Calculated properties

Formula, Space group, Case, Method, Result
AlN, -, "zinc–lithium defect pair (Zn_Al–Li_Al), charge 0, spin 3/2, about Cs symmetry, nucleus: Al with 4 N at 1.87 to 1.89 Å, 1.89 Å from the atom with the most spin, mean of 2 alike, the lower in isotropic coupling's size of 2 such", HSE06 hybrid DFT, e²qQ/h of ²⁷Al 4.06 MHz; electric field gradient asymmetry parameter 0.57; net spin within the atom's Voronoi cell -0.002 electrons; Ns↑ − Ns↓ in the atom's PAW sphere -0.003 electrons; net p-electron spin within the atom's projector augmented-wave sphere -0.005 electrons; Nd↑ − Nd↓ in the atom's PAW sphere 0.004 electrons
α-Al2O3, #167, "interstitial tungsten atom (W_i), charge +2, spin 1, about S6 symmetry, nucleus: Al with 6 O at 1.81 to 2.00 Å, 2.89 Å from the atom with the most spin, mean of 6 alike", HSE06 hybrid DFT, e²qQ/h of ²⁷Al -2.80 MHz; electric field gradient asymmetry parameter 0.89; net spin within the atom's Voronoi cell 0.005 electrons; Ns↑ − Ns↓ in the atom's PAW sphere 0.001 electrons; Nd↑ − Nd↓ in the atom's PAW sphere 0.001 electrons